Calculated properties

Q: What does r2SCAN give for an yttrium–tungsten defect pair (Y_Hf–W_Hf) in monoclinic hafnium oxide (No. 14) (charge +1, atom: W with 7 O at 1.86 to 2.22 Å, part of the defect)?
A: The W Bader charge q (ground state) is 3.04 e.